Calculated properties

zinc-blende GaAs (F-43m), Ru on Ga's site, net spin 0 μB at charge +1 and 1 μB at charge 0
functional: HISS
remark: such barriers missed their lab check, and real ones can be far lower
Marcus barrier for electron capture in charge state +1: 1.06 eV
classical barrier to hole trapping by the defect in charge state 0, from configuration-coordinate curves: 0.29 eV
Marcus barrier for valence-band hole capture by the 0 charge state: 0.23 eV

La7Ir3 (P6_3mc, no. 186), after r2SCAN structural relaxation
functional: PBEsol + Boltzmann transport with a constant mean free path
remark: the same calculation in r2SCAN missed its lab check
normal Hall coefficient at 295 K (low field along a, negative for n-type conduction): 4.79 ×10⁻¹⁰ m³/C
295 K low-field ordinary Hall coefficient (B along c, electrons negative, holes positive): 2.38 ×10⁻¹⁰ m³/C
295 K ordinary Hall coeff. (low field, avg. over directions, − for electrons, + for holes): 3.99 ×10⁻¹⁰ m³/C

monoclinic Ga2O3, tungsten atom occupying a gallium lattice site, ground-state structure at each charge state q
functional: DFT-HSE06
remark: the supercell may bias an open shell's anisotropy; not checked against measurements
lowest eigenvalue of the elastic dipole tensor in charge state +1, with the Fermi level at the VBM (positive for lattice expansion): 4.6 eV
middle of the three eigenvalues of the elastic dipole P, charge state q = +1, Fermi level pinned at the VBM, P > 0 for expansion: 5.6 eV
largest principal value of the elastic dipole tensor in charge state +1 with the Fermi level at the VBM (positive for lattice expansion): 9.1 eV

amorphous SiO2 surface with an OH density of 4.1 nm⁻², reaction O-H* + Ru(EtCp)2 → O-Ru(EtCp)* + EtCpH (Ru(EtCp)2 = bis(ethylcyclopentadienyl)ruthenium) at a full inhibitor layer of bis(dimethylamino)dimethylsilane (bound by SiMe2(NMe2)2 + H* → SiC4H12N* + C2H7N; 2.1 per nm²), 1.45 nm² slab cell, gas phase at 10 Pa
functional: transition-state theory on optB88-vdW//r²SCAN+rVV10
remark: not checked against measurements; one patch of a glass that a learned potential made; the slab has a lower form; with estimated vibrations
kB T² d ln k/dT for the reaction from the adsorbed state at 250 °C: 3.02 eV
log10 of the forward rate constant from the adsorbed state (s⁻¹) at 250 °C: -18.1
log10 kr (reverse reaction, kr in s⁻¹) at 250 °C: 6.6
kB T² d ln k_des/dT for the gaseous product at 250 °C: 0.59 eV
log10 of the desorption rate constant of the gaseous product in s⁻¹ at 250 °C: 12.0
log10 of the reactive uptake coefficient at 250 °C: -26.8

amorphous In-Ga oxide (In:Ga = 2:1), In atom (neighbours O at 2.06, 2.08, 2.14, 2.25 and 2.38 Å; nearest metal In at 3.19 Å; 2.09 Å from the defect) at an O vacancy (charge +1; the missing O was bonded to 4 In; nearest metals In at 2.1 Å, In at 2.1 Å, In at 2.4 Å, In at 2.4 Å and Ga at 3.8 Å)
functional: DFT-r2SCAN
remark: a learned potential made the glass; it may ionize in a larger cell
atomic s spin population ρs in the PAW sphere: 0.033 electrons
atomic p spin population (PAW sphere): 0.035 electrons
d component of the site-projected spin magnetisation (PAW sphere): 0.013 electrons

gaseous SO2H2, name: dihydridodioxosulfur
functional: ωB97X-D3(BJ)
distance from central S to ligand O: 1.430 Å
distance from central S to ligand H: 1.358 Å
H-S-H bond angle: 99 °
θ_H-S-O: 108 °
O-S-O bond angle: 123 °

SiO2 on pseudomorphic Si0.75Ge0.25(001) with the in-plane lattice constant of Si, Si dangling bond (backed by two Si and one Ge, a model of the Pb1 centre) near the interface, 1.0 Å into the Si0.75Ge0.25 from interface 1, total charge 0, reaction: Si• + HCl → Si-Cl + H
functional: LC-ωPBE
remark: one path at one site in one model; not checked against measurements
ΔE = E_final − E_initial: 1.21 eV

Co at the coincidence boundary between Ru (0001) and WC-prototype TaN (0001) terminated by N, one impurity atom per 1.01 nm², near-coincidence match of 16:13 surface cells, in-plane rotation 13.9°, misfit accommodated by straining TaN 2.2% and 2.2%
functional: DFT-PBEsol
remark: not checked against measurements; an idealized interface, with no sites tried inside the TaN
minimum segregation energy over all sites, relative to a substitutional site in bulk Ru (negative if bound): -0.28 eV